Calculated properties

Crystal, Symmetry, Theory, Formation energy [eV/atom], lab value
YScIn2, P4/mmm, DFT-r2SCAN, -0.57, -
PtIrGe, F-43m, DFT-r2SCAN, -0.29, -
Ga3IrNb2, P63/mmc, DFT-r2SCAN, -0.51, -
Al2PdTi3, Cmmm, DFT-r2SCAN, -0.52, -
GaBiSr2O6, P21/c, DFT-r2SCAN, -2.19, -
CrV2O5, Cc, r2SCAN+U, -2.47, -
ordered Ba0.25Ca0.75Se, P4/mmm, r2SCAN+rVV10, -2.27, -
Y5SeS5, C2/m, DFT-r2SCAN, -2.30, -
SnTi4N2Se, P-6m2, DFT-r2SCAN, -1.35, -
Ba3P2S8, P21/c, r2SCAN+rVV10, -1.52, -
BaCa2Pt, Cmcm, DFT-r2SCAN, -0.58, -
Ca8Rh2Au, Cm, DFT-r2SCAN, -0.34, -
ScPSe4, C2/m, r2SCAN+rVV10, -0.86, -
Y2OS, P4/nmm, DFT-r2SCAN, -2.68, -
C14H11N3S2, P-1, r2SCAN+rVV10, 0.04, -
AlFeMgO4, P4122, r2SCAN+U, -2.68, -
Pb2CuO2Cl2, I4/mmm, r2SCAN+U+rVV10, -1.21, -
SrMgRhSn2, P4/nmm, DFT-r2SCAN, -0.62, -
Li2HfBr6, P-31c, r2SCAN+rVV10, -1.67, -
Co10CrTi4Ge5, R-3m, DFT-r2SCAN, -0.42, -
La8PdGe2, C2/m, DFT-r2SCAN, -0.51, -
CuSrBaSi3, Fmmm, DFT-r2SCAN, -0.52, -
BiPd6V, P4/mmm, DFT-r2SCAN, -0.25, -
Fe2La2B2C, C2/m, DFT-r2SCAN, -0.23, -
Y2Mg3Ag4, P-3m1, DFT-r2SCAN, -0.24, -
Ti2Pt2GaBi, I-42d, DFT-r2SCAN, -0.79, -
VB, Pnma, DFT-r2SCAN, -0.91, VB (Cmcm): formation enthalpy -0.71768 eV/atom (298 K)
PuScO5, C2/c, r2SCAN+U, -2.77, -
ZnCuTa, I4mm, DFT-r2SCAN, -0.03, -
Sn3AlNi4La2, P-4m2, DFT-r2SCAN, -0.57, -
PuPtMnO6, C2/c, r2SCAN+U, -1.86, -
C2PCl9, R-3m, r2SCAN+rVV10, -0.41, -